First-principles data

formula	symmetry	case	method	frequency below which heat is carried in 100 nm grains (50%) [cm-1]	frequency below which heat is carried in 100 nm grains (90%) [cm-1]
Ca3Y2Si3O12	Ia-3d	at 300 K	r²SCAN	85	246
NiMnCr2O6	R3	at 600 K	r2SCAN+U	127	268
CaSbAsO₆	P3̄1c, trigonal	at 300 K	r²SCAN	105	255
Ca₃Ta₂O₈ (calcium tantalum oxide)	I4₁/a, tetragonal	at 600 K	r²SCAN	52	318